## diamond cubic Si, interstitial C atom, charge -1, spin 1/2, about Cs symmetry, nucleus: Si with 1 C at 1.76 Å and 2 Si at 2.28 Å, with the most spin
r2SCAN on HSE06 geometries results
remark: the isotropic part lacks core polarization
Fermi-contact hyperfine coupling a for silicon-29: -151 MHz
A_dip(²⁹Si) (A∥ = A_iso + 2A_dip): -41.6 MHz

## 4H-CSi (space group P6₃mc, hexagonal), interstitial F atom paired with a N substitutional on C, 4H polytype, charge +1, spin 1/2, on the quasi-cubic site of C, about Cs symmetry, nucleus: Si with 4 C at 1.87 to 1.91 Å, 2.44 Å from the atom with the most spin
r2SCAN on HSE06 geometries results
remark: this charge is never the stable one; the isotropic part lacks core polarization
Fermi-contact hyperfine coupling a for silicon-29: -19.3 MHz
A_dip(²⁹Si) (A∥ = A_iso + 2A_dip): -0.32 MHz

## beta-N₄Si₃ (space group P6₃/m, hexagonal), native Si interstitial, charge -1, spin 1/2, about Cs symmetry, nucleus: Si with 4 N at 1.83 to 1.84 Å and 1 Si at 2.28 Å, 2.28 Å from the atom with the most spin
r2SCAN on HSE06 geometries results
remark: the isotropic part lacks core polarization
Fermi-contact hyperfine coupling a for silicon-29: 17.8 MHz
A_dip(²⁹Si) (A∥ = A_iso + 2A_dip): 0.82 MHz

## α-quartz O₂Si, O-site vacancy paired with a Sn substitutional on Si, charge +1, spin 1/2, about C1 symmetry, nucleus: Si with 4 O at 1.60 to 1.62 Å, 3.29 Å from the atom with the most spin
PBEsol on HSE06 geometries results
remark: this charge is never the stable one; the isotropic part lacks core polarization
Fermi-contact hyperfine coupling a for silicon-29: -17.6 MHz
A_dip(²⁹Si) (A∥ = A_iso + 2A_dip): -1.90 MHz